First-principles data

bixbyite-phase Y₂O₃(111) after hydroxylation, with 3.1 OH/nm² in bridging positions, surface O atom (bonded to 2 Y, and to Si of the adsorbate; 0.1 Å above the adsorbate-free surface's top heavy atom) beside reacted SiMe3Cl (split into C3H9Si (on O) and Cl (on Y)), coverage 0.52 per nm² / r2SCAN+rVV10 (remark: other products may be lower) / distance from O to its nearest bonded Y neighbour 2.33 Å / distance from O to its farthest bonded Y neighbor 2.45 Å / length of the O-Si bond to the adsorbed species 1.64 Å